Calculations on MnFeCd (Pnma) with PBEsol yield a frequency of the lowest Γ-point optical mode (negative values denote imaginary frequencies) of 55.01 cm-1.

Calculations on CeCu₂Si₂ (I4/mmm) with MACE-MPA-0 (machine-learned potential) yield a frequency of the lowest Γ-point optical mode (negative values denote imaginary frequencies) of 78.34 cm-1.

Calculations on Mn₃Si (P6₃/mmc) with MACE-MPA-0 (machine-learned potential) (remark: not the ground state) yield a frequency of the lowest Γ-point optical mode (negative values denote imaginary frequencies) of 69.59 cm-1.

Calculations on Ni₂CuAl₃ (P3m1) with EAM (force field) (remark: doubtful: it relaxed to a cell whose proportions differ from the given one's by over 8%) yield a frequency of the lowest Γ-point optical mode (negative values denote imaginary frequencies) of 49.38 cm-1.